Computed values

When an Au atom dissolved interstitially in amorphous Pd₈₀Si₂₀ (seeded in the largest open-volume sites and relaxed, site-averaged) is calculated with RPBE on r2SCAN geometries (remark: the same calculation in r2SCAN missed its lab check; a learned potential made the glass; other atoms move most in some hops; single hops understate the barrier to diffusion), the min E_m (single hop) is 0.67 eV.

When the reaction Ir(CH3C(O)CHC(CH2)O)(acac)2* → Ir(acac)2* + CH3C(O)CHC(CH2)O* on Ir(100) (acac: acetylacetonate) is calculated with RPBE//rev-vdW-DF2 (remark: this method puts whole depositions too far uphill), the reaction energy with each species adsorbed separately is -1.28 eV.

When the etch step *AlCl2 + Cl2(g) → *AlCl2-Cl + Cl (on 1 Al and 1 N), where Cl is shared with Al (Cl2 splitting its Cl-Cl bond; once the site has reacted with 2 Cl2) on clean AlN(10-10) (cell area 0.93 nm²) is calculated with ωB97M-V//r2SCAN+rVV10 (remark: not checked against measurements; a barrierless path may exist; a higher saddle may lie on the way; a lower path may exist; the saddle covers only a later part of the step), the activation energy from the initial state is 0.13 eV and the relative energy of the transition state, with the separated reactants as zero is -3.20 eV.

When a single W adatom at a B step (with a triangular microfacet) of Al(111) is calculated with PBEsol (remark: the adatom is metastable, as it's lower once it enters or rearranges the surface; the adatom is partly embedded, or the surface buckles under it), the adsorption energy difference between the foot of the step and the terrace (step minus terrace, negative if the step is favored) is -2.046 eV.

When an O atom (bonded to 3 In and 1 Ga; 3.93 Å from the defect) at an O vacancy (charge 0; the missing O was bonded to 2 In and 1 Ga; nearest metals In at 1.7 Å, In at 1.9 Å, Ga at 2.0 Å, In at 3.6 Å and In at 3.8 Å) in amorphous ternary oxide containing indium and gallium in a mole ratio of 2 to 1 is calculated with HSE06 on r2SCAN geometries (remark: such values missed their lab check; a learned potential made the glass), the ¹⁷O QCC (C_Q) is 2.12 MHz.

We ran RPBE on r2SCAN geometries on vacancy-mediated Pt diffusion in orthorhombic TiSi (Pnma, No. 62) (on the Si site, paired with a V_Si, axes b < c < a) (remark: not checked against measurements; an upper bound; activation energies built on it missed their lab check) and found that its diffusion barrier along [010] is 2.93 eV, its upper-bound activation energy for migration in three dimensions is 2.94 eV and its highest saddle-point energy for solute jumps, relative to the most stable solute–vacancy pair is 0.65 eV.

When tetragonal Pt₂Si (I4/mmm, No. 139) (stretched along [100], otherwise unconstrained) is calculated with r²SCAN (remark: this method missed its lab check), the ideal strength to Young's modulus ratio is 0.096.

When the dissociation of adsorbed (CH₃)₂NNH₂ into adsorbed CH₃N(CH₂)NH₂ and H on Ru(0001) with 1.3 preadsorbed ethylbenzene molecules per nm² (1.59 nm² cell, PhEt: ethylbenzene) is calculated with harmonic transition-state theory on optB88-vdW//rev-vdW-DF2 (remark: the same calculation in rev-vdW-DF2 missed its lab check on clean surfaces' barriers; may be too fast, as any rise to the separated fragments isn't counted), the base-10 logarithm of the forward reaction rate constant in s⁻¹ at 200 °C is 5.4, the base-10 logarithm of the forward reaction rate constant in s⁻¹ at 300 °C is 6.6 and the base-10 logarithm of the forward reaction rate constant in s⁻¹ at 400 °C is 7.5.

When an O vacancy near the interface of orthorhombic HfO2(100) on amorphous Al2O3 (4.2 Å into the amorphous Al2O3 from interface 1, at a site bonded to 3 Al, Fermi level at the VBM of orthorhombic HfO2, against O2 molecules) is calculated with r²SCAN (remark: one site in one model; not converged with the cell's size; a lower structure may be missing; not checked against measurements), the E_form(q = +2) is 0.78 eV.

We ran r2SCAN+rVV10 on Sr/Mo co-substituted Pca2₁ HfO₂ (Sr on 6.25% of cation sites, Mo on 6.25% of cation sites) (fully relaxed, one Hf₂₈Sr₂Mo₂O₆₄ SQS, uniform switching through the tetragonal P4_2/nmc structure) (remark: this method missed its lab check; real films switch at far lower fields) and found that its intrinsic E_c from the steepest slope of the path (forward) is 6.8 MV/cm and its E_c (intrinsic, max. path slope, backward) is 8.9 MV/cm.

When interstitial N in C (Fd-3m) (net spin 1 μB at charge 0 and 0 μB at charge -1) is calculated with HSE06 (remark: such values missed their lab check), the PL FWHM (0 K, electron capture, initial charge 0) is 0.17 eV and the spectral width of the emission at T = 0 K (h⁺ capture, initial q = -1) is 0.17 eV.

When a vacant oxygen site near the boundary between (001)-oriented SnO and its amorphous Al₂O₃ overlayer (4.9 Å from interface 2 in a-Al₂O₃, coordinated by 3 Al) is calculated with HSE06+D3(BJ) (remark: one site in one model; one charge is only metastable; this method missed its lab check), the +1/0 trap level above the SnO valence band edge is -0.33 eV, the trap depth below the SnO conduction band edge, +1/0 transition is 0.57 eV, the defect level (+1/0) above E_V of a-Al₂O₃ is 3.03 eV and the (+1/0) charge transition level below the CBM of amorphous Al₂O₃ is 2.40 eV.

We ran r²SCAN on vacancy-mediated Li diffusion in hexagonal TiB₂ (P6/mmm, No. 191) (replacing titanium, with a titanium-site vacancy as its partner) (remark: not checked against measurements; activation energies built on it missed their lab check) and found that its E_m in the (001) plane is 4.97 eV, its upper-bound activation energy for migration in three dimensions is 8.61 eV and its highest saddle-point energy for solute jumps, relative to the most stable solute–vacancy pair is 1.68 eV.

We ran harmonic transition-state theory on RPBE//rev-vdW-DF2 on the dissociation of adsorbed Ti(CH₃)Cl₃ into adsorbed TiCl₃ and CH₃ on Al-terminated Al₃Ti(110) with 17.1 preadsorbed H atoms per nm² (A = 1.4 nm²) (remark: the saddle has no imaginary mode on a rigid slab; the layer rearranges into a higher form than its reference, and a lower one may exist; the search may have missed a lower arrangement of the layer; any barrier to entering the layer is left out; may be too fast, as any rise to the separated fragments isn't counted) and found that its log10 of the reactive sticking coefficient at 300 °C, neglecting site blocking by the layer is -9.1.

We ran rev-vdW-DF2//r2SCAN+rVV10 on the etch step (*O)SiF3 + HF(g) + NH3(g) → *OH + NH3(g) + SiF4(g) (HF breaking the last Si-O back bond, with NH3 as the proton's relay; once the site has reacted with 2 HF) on α-cristobalite SiO2(101) with 4.9 single silanols per nm² (1.63 nm² cell) (remark: not checked against measurements) and found that its reaction energy from the separated reactants to the separated products is -0.19 eV, its reaction energy before product desorption, relative to the separated reactants is -0.95 eV and its energy change on desorption of both gaseous products is 0.76 eV.

When O on Si's site at the perfect screw dislocation in cubic Si (Fd-3m, No. 227) (Burgers vector 1/2⟨110⟩, line along ⟨110⟩, core structure: glide set, reconstructed with a double period, one defect per 15.4 Å of line) is calculated with r²SCAN, the distance between O and its closest neighboring atom at the core, charge 0 is 1.68 Å, the Löwdin atomic charge of O at the dislocation core (defect charge state 0) is -0.78 e, the distance of the lowest-energy site from the dislocation core centre, charge state 0 is 3.2 Å and the excess Voronoi cell volume in the defect-free core at its preferred segregation site (charge state 0) is 4.8 %.

When Hf(NMe2)4 adsorbed on bare TiC(100) (coverage 0.82 per nm², intact) is calculated with r2SCAN+rVV10, the shortest interfacial N-Ti bond, adsorbate N to substrate Ti is 2.28 Å, the shortest interfacial Hf-C bond, adsorbate Hf to substrate C is 2.42 Å, the largest change in hafnium-nitrogen bond length on adsorption is 0.165 Å, the largest change in carbon-nitrogen bond length on adsorption is 0.025 Å and the largest change in carbon-hydrogen bond length on adsorption is -0.013 Å.

We ran r2SCAN on HSE06 geometries on substitutional Ir on the Zr site in m-ZrO₂ (charge 0, spin 1/2, about C1 symmetry, nucleus: O with 1 Ir at 1.94 Å and 2 Zr at 2.07 to 2.19 Å, 1.94 Å from the atom with the most spin) and found that its e²qQ/h for ¹⁷O is -5.07 MHz and its atomic spin population (Voronoi partitioning) is 0.093 electrons.

We ran HSE06 ΔSCF on r2SCAN+rVV10 geometries on a C atom (in C2H6GaO; bonded to 3 H and Ga) of the adsorbed product of the step O-GaMe2* + N2O → O-GaMe(OMe)* + N2 (earlier: GaMe3 binds at O-H and loses Me as CH4) on OH-covered β-Ga₂O₃(010) (terminal hydroxyl density 5.8 nm⁻², bridging hydroxyl density 5.8 nm⁻²) (adsorbed at a surface density of 0.73 × 10¹⁴ per cm²) (remark: its lab check passed, but had no case like this; the product may have lower forms) and found that its C 1s core-level binding energy (CLBE, from the surface's pre-adsorption vacuum level, aligned to one measured peak) is 289.73 eV.

We ran HSE06 on the Si-Si pair (Si_B–Si_B) in h-BN (at the measured lattice, charge +1, spin 1/2, about C1 symmetry, nucleus: B with 3 N at 1.43 to 1.46 Å, 2.63 Å from the atom with the most spin) (remark: in a test radical the isotropic part was over 25% off the all-electron value) and found that its ¹¹B isotropic HFCC is -1.58 MHz and its A_dip(¹¹B) (A∥ = A_iso + 2A_dip) is 0.58 MHz.

When the W-vacancy pair (W_Hf–V_O) in baddeleyite-type HfO₂ (O site in a shell of 4 Hf, mean radius 2.20 Å, charge states 0 and -1 with net moments of 2 μB and 3 μB respectively, the -1 state being metastable) is calculated with r2SCAN + one-dimensional multiphonon theory with HSE06 coupling (remark: from an extrapolated curve; such values missed their lab check badly, and real capture can be far faster), the electron trapping cross-section at room temperature, direct multiphonon mechanism, trap charge 0 before capture is 5.9e-16 cm².

We ran r²SCAN on a Zn atom (bonded to 4 O at 1.90 to 2.07 Å) in amorphous ternary oxide containing gallium and zinc in a mole ratio of 1 to 2 (undefected host, quenched structure no. 4) (remark: such values missed their lab check; a learned potential made the glass) and found that its ⁶⁷Zn quadrupolar coupling constant C_Q is 31.8 MHz and its asymmetry parameter η of the electric field gradient tensor is 0.23.

We ran PBEsol on an adsorbed manganese cluster of 5 atoms on clean GaN(10-10) (most stable structure located, not reacted with the substrate) (remark: the same calculation in r2SCAN+rVV10 missed its lab check; the intact adatom is only metastable) and found that its island binding energy per atom with respect to well-separated adatoms (> 0 if bound) is 0.65 eV and its dissociation energy for loss of one atom as an isolated adatom is 1.03 eV.

We ran r²SCAN on an In atom (bonded to 6 O; 3.84 Å from the defect) at interstitial H (charge +1; as a hydroxyl; nearest metals Zn at 2.4 Å, Zn at 2.4 Å, Zn at 2.5 Å, Zn at 2.6 Å and Zn at 2.7 Å) in amorphous In-Zn oxide (In:Zn = 1:5) (remark: not checked against measurements; a learned potential made the glass; includes a lasting rearrangement of the glass; without the cell's charged background, about 0.2 eV higher per unit of positive charge; with the core hole its sign may differ) and found that its In 1s binding energy shift in the initial-state approximation, relative to the In mean in the pristine film is -0.50 eV and its initial-state In 1s core-level binding energy shift relative to the same atom in the defect-free structure is 0.04 eV.

We ran r2SCAN on HSE06 geometries on interstitial Ir in β-Si3N4 (P63/m) (charge 0, spin 1/2, about C1 symmetry, nucleus: Si with 4 N at 1.74 to 1.82 Å and 1 Ir at 2.34 Å, 2.34 Å from the atom with the most spin) (remark: the isotropic part lacks core polarization) and found that its ²⁹Si isotropic hyperfine coupling constant is 10.6 MHz and its A_dip(²⁹Si) (A∥ = A_iso + 2A_dip) is -0.60 MHz.

When the N-Si pair (N_P–Si_Ga) in 3C-GaP (most stable configuration of each charge state) is calculated with HSE06 (remark: the pair may not be bound; not checked against measurements), the V_rel (q = +1, E_F = VBM) is -26.1 Å3, the defect relaxation volume in charge state +1 at E_F = E_CBM is -29.2 Å3, the strain derivative of the defect formation energy, dE_f/dε, for biaxial tension in the (001) plane, q = +1, E_F at the VBM is 163 meV/%, the strain derivative of the defect formation energy for uniaxial stress along [110] (tensile strain positive), charge state +1, E_F at the VBM, minimum over defect orientations is 73 meV/% and the strain coefficient of the formation energy (tension positive) for uniaxial loading along [110] with free lateral relaxation, most positive over orientations, charge +1, Fermi level at E_V is 86 meV/%.

We ran r²SCAN on InGaZnO₄ (R3m) with [Nb_Ga] = 4.9×10²⁰ cm⁻³ (4% of all Ga sites) (layered Ga/Zn ordering, periodically repeated neutral impurities of C_s symmetry, r2SCAN lattice of the pure host crystal, spin-orbit coupling not included) (remark: not checked against measurements; the Fermi level is uncertain) and found that its height of the Fermi level above the conduction band bottom is 1.111 eV.

We ran RPBE//rev-vdW-DF2 on the reaction MoCp(CO)2(NO)* + O* → Mo(CO)2(NO)* + cyclo[CH(O)CHCHCHCH]* on Mo(110) precovered with 4.6 O per nm² (A = 1.75 nm²) (remark: the clean surface's value is doubtful; only an estimate, as no saddle converged; the clean surface's cell may differ in width; further bonds break past the saddle) and found that its coverage-induced shift of the transition-state energy from its clean-surface value, both relative to the gas phase is 0.34 eV.

We ran PBEsol ΔSCF on r2SCAN+rVV10 geometries on a surface In atom (bonded to 3 P, and to Cl of the adsorbate; 0.3 Å below the adsorbate-free surface's top heavy atom) beside the adsorbed product of the step TiCl4 → TiCl3* + Cl* on clean InP(110) (adsorbed at a surface density of 0.68 × 10¹⁴ per cm²) (remark: its lab check passed, but had no case like this; the product may have lower forms) and found that its ΔE_B(In 3d5/2) relative to the substrate line is 0.06 eV.

We ran r2SCAN+rVV10 on r2SCAN geometries on the recoil ejection of O from the surface of TiN(100) with 2 O substituted for each N at 11.2 per nm², from the bare surface (0.71 nm² slab at 0 K, O launched along the outward normal from 0.08 Å below the top atom, 2 bonds to substrate Ti) (remark: not checked against measurements) and found that its energy to remove a neutral O atom to infinity without relaxation is 9.27 eV.

We ran a mean-field microkinetic model on r2SCAN+rVV10//rev-vdW-DF2 (worse than guessing on published processes) on thermal ALD of MoSi2 on Si-terminated hexagonal MoSi2(10-11) from MoO2Cl2, then Si3H8 (doses: 10 Pa for 2 s then 100 Pa for 10 s, with 5 s purges) (remark: this model missed its lab check; some by-products' volatility is assumed; saturation is unsure, as dense layers rebuild the surface; no growth of MoSi2, with solid SiO2 favoured; that may be false, as this functional puts deposition too far uphill) and found that its net growth per cycle (GPC) of Mo at 100 °C is 0.00 atoms/nm², its net growth per cycle (GPC) of Si at 100 °C is 0.00 atoms/nm², its net growth per cycle (GPC) of Mo at 200 °C is 0.00 atoms/nm², its net growth per cycle (GPC) of Si at 200 °C is 0.00 atoms/nm², its net growth per cycle (GPC) of Mo at 400 °C is 0.00 atoms/nm² and its net growth per cycle (GPC) of Si at 400 °C is 0.00 atoms/nm².

When the gas-phase dissociative electron attachment e⁻ + TiCl3(hmds) → TiCl2(hmds)⁻ + Cl (hmds: bis(trimethylsilyl)amido) is calculated with PBE0-D3(BJ)//ωB97X-D3(BJ) (remark: not checked against measurements), the E_th (thermochemical, 0 K) is 2.53 eV.